With r2SCAN, we obtain for the complex formed by a substitutional W impurity at the Hf site and an O vacancy defect in monoclinic hafnium oxide (P2₁/c) a complex binding energy for (W_Hf-Vac_O)′′ from W_Hf′ + Vac_O′ (energy released on pairing) of 1.71 eV.
With HSE06, we obtain for the complex formed by a substitutional C impurity at the O site and a substitutional N impurity at the O site in monoclinic zirconia (P2₁/c) (remark: C_O(+6) may not be converged; a level of C_O–N_O may be missing) a complex binding energy for (C_O-N_O)••••• from C_O•••••• + N_O′ (energy released on pairing) of 3.04 eV.